First-principles data

GGA-PBE run on face-centered cubic Mo finished: mean Fermi velocity = 5.310 10⁵ m/s
GGA-PBE run on Pd3GaBiS2 in R-3m, (10-10)-plane biaxial strain: +3%, cell clamped out of plane finished: density of states within about 0.2 eV of the Fermi level = 0.443 states/eV per atom, energy relative to the unstrained cell = 11.82 meV/atom, mean in-plane stress, positive in tension = 3.210 GPa